Calculations on CaIn2As2 (space group R-3m, rhombohedral) with G0W0 from HSE06 with spin-orbit coupling yield an inversion energy by G0W0 (negative if inverted) of 0.69 eV, a margin of the class by G0W0 of 0.69 eV and a lasting inversion energy by G0W0 of 0.69 eV.